DFT (r2SCAN) predicts that Ge1 Sc4 Se1 Te2 (space group P2/m, No. 10) has a principal EFG component Vzz at the Ge site of 0.81 ×10²¹ V/m², a Ge-site field-gradient asymmetry parameter of 0.44, an absolute value of the nuclear quadrupole coupling constant of germanium of 3.86 MHz, a highest pure quadrupole resonance frequency of germanium of 0.633 MHz, a principal EFG component Vzz at the Se site of 1.19 ×10²¹ V/m² and a Se-site field-gradient asymmetry parameter of 0.91.
DFT (r2SCAN) gives F12 Hg4 Rb3 (space group Im-3, No. 204) an imaginary dielectric function ε2 (interband only) at 0.5 eV of 1.1, an imaginary dielectric function ε2 (interband only) at 0.75 eV of 0.26, an imaginary dielectric function ε2 (interband only) at 1 eV of 0.11, an imaginary dielectric function ε2 (interband only) at 1.25 eV of 0.05, an imaginary dielectric function ε2 (interband only) at 1.5 eV of 0.03 and an imaginary dielectric function ε2 (interband only) at 2 eV of 0.04.